formula  space group  case  theory  remark  result
amorphous HfO2 with 6.7 OH per nm²  -  N atom (bonded to 2 C and Sn; one of 2 alike) of intact adsorbed Sn(NMe2)4, coverage 0.84 per nm²  r2SCAN+rVV10  one small patch, and a learned potential made the glass; at best metastable, as a reacted form is lower; a bond of the surface opens  internuclear distance of the nitrogen-carbon bond 1.44 Å; internuclear distance of the nitrogen-tin bond 2.07 Å; Δz above the uppermost heavy atom of the adsorbate-free surface 3.6 Å
hydroxylated α-Al2O3(0001) surface with 15.3 bridging OH groups per nm²  -  N atom (in C9H17N2Zr; bonded to 2 C and Zr; one of 2 alike) of the adsorbed product of the step O-H* + ZrCp(NMe2)3 → O-Zr(C5H5)(NMe2)2* + HNMe2, coverage 0.73 per nm²  r2SCAN+rVV10  the product may have lower forms  internuclear distance of the nitrogen-carbon bond 1.44 Å; internuclear distance of the nitrogen-zirconium bond 2.18 Å; Δz above the uppermost heavy atom of the adsorbate-free surface 2.5 Å
α-cristobalite SiO2 (101) with silanol number αOH = 4.9 nm⁻² (single silanols)  -  N atom (in a molecule with no bond to the surface; bonded to 2 C and Si; accepting an H bond from O) of intact adsorbed trimethyl(pyrrolidino)silane, coverage 0.61 per nm²  r2SCAN+rVV10  -  internuclear distance of the nitrogen-carbon bond 1.49 Å; internuclear distance of the nitrogen-silicon bond 1.77 Å; H-bond distance as acceptor, measured to the H on the donor O 1.52 Å; Δz above the uppermost heavy atom of the adsorbate-free surface 2.0 Å
clean Si(100)-p(2×2) with buckled dimers  -  N atom (in C2H6N; bonded to 2 C, and to Si of the surface) of the adsorbed product of the step SiMe3(NMe2) → SiMe3* + NMe2*, coverage 0.85 per nm²  r2SCAN+rVV10  the product may have lower forms  internuclear distance of the nitrogen-carbon bond 1.45 Å; r(N_ads–Si_surf) 1.73 Å; Δz above the uppermost heavy atom of the adsorbate-free surface 1.4 Å
pristine Co(0001)  -  N atom (in C6H15NSi; bonded to 2 C and Si) of reacted SiH3(NiPr2) (split into C6H15NSi (on Co) and 2 × H (on Co)), coverage 1.19 per nm²  r2SCAN+rVV10  other products may be lower  internuclear distance of the nitrogen-carbon bond 1.48 Å; internuclear distance of the nitrogen-silicon bond 1.69 Å; Δz above the uppermost heavy atom of the adsorbate-free surface 3.4 Å
3C-carborundum  No. 216  N interstitial (N(i)), 3C polytype, charge +2, C2v symmetry  HSE06 at r2SCAN's lattice  -  N-C bond distance at the defect site 1.260 Å
Ru(0001)-(2×2) with 0.25 ML of O in hcp sites  -  N atom (bonded to 2 C and Zr; one of 2 alike) of intact adsorbed Zr(NMe2)4, coverage 0.99 per nm²  r2SCAN+rVV10  -  internuclear distance of the nitrogen-carbon bond 1.45 Å; internuclear distance of the nitrogen-zirconium bond 2.06 Å; Δz above the uppermost heavy atom of the adsorbate-free surface 3.2 Å
amorphous InGaZnO4 with 6.9 OH per nm²  -  N atom (bonded to 2 C and Si; accepting an H bond from O) of intact adsorbed SiH(NMe2)3, coverage 0.86 per nm²  r2SCAN+rVV10  one small patch, and a learned potential made the glass; the surface is metastable, as it has a lower form; at best metastable, as a reacted form is lower  internuclear distance of the nitrogen-carbon bond 1.47 Å; internuclear distance of the nitrogen-silicon bond 1.77 Å; H-bond distance as acceptor, measured to the H on the donor O 1.87 Å; Δz above the uppermost heavy atom of the adsorbate-free surface 0.6 Å
bare (100) face of TiN  -  N atom (in C6H18HfN3; bonded to 2 C and Hf, and to Ti of the surface; one of 2 alike) of the adsorbed product of the step Hf(NMe2)4 → Hf(NMe2)3* + NMe2*, coverage 0.86 per nm²  r2SCAN+rVV10  the program warned about the relaxation's electronic state; the product may have lower forms  internuclear distance of the nitrogen-carbon bond 1.46 Å; internuclear distance of the nitrogen-hafnium bond 2.12 Å; r(N_ads–Ti_surf) 2.36 Å; Δz above the uppermost heavy atom of the adsorbate-free surface 2.3 Å
pristine Al(111)  -  N atom (in C2H6N; bonded to 2 C, and to Al of the surface) of the adsorbed product of the step Hf(NMe2)4 → Hf(NMe2)3* + NMe2*, coverage 0.91 per nm²  r2SCAN+rVV10  the product may have lower forms  internuclear distance of the nitrogen-carbon bond 1.44 Å; r(N_ads–Al_surf) 1.84 Å; Δz above the uppermost heavy atom of the adsorbate-free surface 2.4 Å
bare W(110)  -  N atom (in C8H23N4Ti; bonded to 2 C and Ti) of reacted Ti(NMe2)4 (split into C8H23N4Ti (on W) and H (on W)), coverage 0.88 per nm²  r2SCAN+rVV10  other products may be lower  internuclear distance of the nitrogen-carbon bond 1.45 Å; internuclear distance of the nitrogen-titanium bond 1.95 Å; Δz above the uppermost heavy atom of the adsorbate-free surface 4.6 Å
β-Si3N4(0001) with 6.0 NH2 and 6.0 NH per nm²  -  N atom (in C6H20N4Ta; bonded to 2 C and Ta; one of 3 alike) of the adsorbed product of the step N-Ta(NMe2)4* + NH3 → N-Ta(NH2)(NMe2)3* + HNMe2 (earlier: Ta(NMe2)5 binds at N-H and loses NMe2 as HNMe2), coverage 0.67 per nm²  r2SCAN+rVV10  the product may have lower forms  internuclear distance of the nitrogen-carbon bond 1.45 Å; internuclear distance of the nitrogen-tantalum bond 2.02 Å; Δz above the uppermost heavy atom of the adsorbate-free surface 2.7 Å
bare Mo(110)  -  N atom (in C6H18N3Ti; bonded to 2 C and Ti, and to Mo of the surface; one of 2 alike) of the adsorbed product of the step Ti(NMe2)4 → Ti(NMe2)3* + NMe2*, coverage 0.89 per nm²  r2SCAN+rVV10  the product may have lower forms  internuclear distance of the nitrogen-carbon bond 1.47 Å; internuclear distance of the nitrogen-titanium bond 2.08 Å; r(N_ads–Mo_surf) 2.23 Å; Δz above the uppermost heavy atom of the adsorbate-free surface 2.4 Å